(100) Al₃B₂As₅ surface in I4̄m2, 7.4 Å slab | HISS | calculated direct gap E_g,dir 1.712 eV
ZrPdSn in P63/mmc, neutral Pd-on-Sn antisite, 36-atom cell, from the pure elements | r2SCAN+SOC | E_f -0.2 eV
Mg₁₄InBi in P6̄m2, Ca_Mg defect (next to 1 Bi, 1 In and 10 Mg), 1 in every 42 substituted | r2SCAN | ΔE_sub -0.3 eV
(100) NdScGe surface in I4/mmm, 6.4 Å slab | PBEsol | magnetic moment per atom 1.5 μ_B/atom
Y₂Pd₄ZnSi₃ in P4̄m2, Cd_Zn defect, 1 in every 4 substituted | r2SCAN | DOS near E_F (about ±0.4 eV) 0.509 states/eV per atom
Ti₂Ta₂C₃ in P1̄, Sc_Ta defect, 1 in every 8 substituted | r2SCAN-L (remark: doubtful: it includes the strain energy of another functional's geometry) | ΔE_sub -0.2 eV
TaPdCu₄ in F4̄3m, neutral v_Cu defect, pure-element reservoirs, 24-atom supercell | r2SCAN | E_f 0.9 eV
Ti₅In₆ in C2/m, Ta_Ti defect (site 2 of 3), 1 in every 15 substituted | r2SCAN | ΔE_sub 1.2 eV
elpasolite Cs₂NaErCl₆ | r2SCAN | spin polarisation near the Fermi level -100 % | highest spin magnetic moment among all atomic sites 2.912 Bohr magnetons
(100) Ti₆IrCo surface in I4/mmm, 8.5 Å slab | PBEsol | DOS near E_F (about ±0.2 eV) 1.111 states/eV per atom | highest spin magnetic moment among all atomic sites 0.000 Bohr magnetons
Ca₂CoC₂N₂ in Ibam, Al_Co defect, 1 in every 4 substituted | mBEEF (remark: doubtful: it includes the strain energy of another functional's geometry) | ΔE_sub 1.7 eV
Nb₅Al₃, (101)-oriented film, around 11 angstroms thick, outermost niobium swapped out for tantalum | HSE06 | DOS near E_F (about ±0.2 eV) 0.619 states/eV per atom
(001) scheelite-type RbO₄I surface, 6.5 Å slab | SevenNet-0 (machine-learned potential) | surface energy γ 0.1 J/m²
Zn4SiGe3O12 in P-1 | evGW@r2SCAN | calculated band gap E_g 5.3 eV
Zr₅Sb₃ in P6₃/mcm, neutral Sb_Zr defect (5-fold site), 48-atom cell, Sb-rich growth conditions | AM05 (remark: doubtful: it includes the strain energy of another functional's geometry) | E_f -1.8 eV
Ga3AlNAs3 in Pm, neutral Ga vacancy (site 3 of 3), 32-atom cell, from the pure elements | vdW-DF2 | E_f 1.6 eV
Ta₃W₂Ru in P4/mmm, Fe_W defect, 1 in every 8 substituted | PBEsol | DOS near E_F (about ±0.4 eV) 0.572 states/eV per atom | spin polarisation near the Fermi level 4.15 % | total magnetic moment per cell 0.339 Bohr magnetons | highest spin magnetic moment among all atomic sites 0.545 Bohr magnetons
MgMoF6 in C2/m | vdW-DF-C09 | lowest zone-centre optic mode frequency (negative when imaginary) 79.00 1/cm
Sc4Pd2Ag in R-3m, (0001) surface, 7.4 Å film | r2SCAN+rVV10 | DOS near E_F (about ±0.2 eV) 0.707 states/eV per atom
Rh₂Pt₄In₅Sn₃ in Pm | PET-OMat-S (machine-learned potential) | aggregate shear-wave velocity V_S 1.598 km/s | elastic-constant Debye temperature T_D 192.9 K
Ag₂SiTe₃ in Cm | PBEsol | volume per atom 29 A^3/atom
(110) LaYAgZn surface in P4mm, 10.2 Å slab | EV93 | DOS near E_F (about ±0.2 eV) 1.100 states/eV per atom
ordered Sn₀.₅Ge₀.₅ in P3m1, neutral v_Ge defect (site 1 of 6), 36-atom cell, Ge-rich growth conditions | SG4 (remark: doubtful: it includes the strain energy of another functional's geometry) | E_f 1.3 eV
TiPt2 in Immm | HSE03+SOC | DOS near E_F (about ±0.2 eV) 0.424 states/eV per atom | average Fermi velocity 5.279 10⁵ m/s
(100) WCo₂Ni surface in I4/mmm, 7.2 Å slab | r2SCAN | average nearest-neighbor distance ⟨d_NN⟩ 2.434 Å | distance between the top and bottom atomic planes of the slab 5.394 Å | separation of the closest pair of atoms 2.411 Å
ZrTa8Nb2 in C2/m | PBEsol | calculated band gap E_g 0.0 eV
Ge₂BiSbSe₅ in Cm, neutral Bi_Ge defect (site 1 of 2), 36-atom supercell | HSE06 | calculated max. energy gap near E_F 0.398 eV | calculated HOMO-LUMO gap 0.000 eV
VNi₇ in P6̄m2, neutral Va_Ni defect (site 1 of 3), 24-atom supercell | optB86b-vdW | DOS near E_F (about ±0.4 eV) 1.484 states/eV per atom | spin polarisation near the Fermi level -7.82 % | total magnetic moment per cell 1.478 Bohr magnetons | highest spin magnetic moment among all atomic sites 0.184 Bohr magnetons
AuAlS₂ in Ibam, Hg_Al defect, 1 in every 8 substituted | HSE06+D3(BJ) | calculated max. energy gap near E_F 1.947 eV | calculated HOMO-LUMO gap 0.000 eV
(0001) Co₂AuSn₄ surface in R3̄m, 9.0 Å slab | SCAN+rVV10 | DOS near E_F (about ±0.2 eV) 0.486 states/eV per atom
YbNi₂Si₂ in I4/mmm | HSE06 | calculated band gap E_g 0.0 eV
Mg₂CdHgTe₄ in P3m1, Ga_Hg defect, 1 in every 4 substituted | r2SCAN | a-axis lattice constant 4.622 Å | lattice parameter c 14.95 Å | mean distance between the dopant and its 4 nearest neighbours 2.754 Å | relative change in mean atomic volume -0.127 %